DFT results

- orthorhombic Ba2SrCaSb2O [Immm]: HSE06 hybrid DFT theoretical least direct gap 0.90 eV, theoretical band gap with spin-orbit coupling 0.75 eV, theoretical least direct gap with spin-orbit coupling 0.75 eV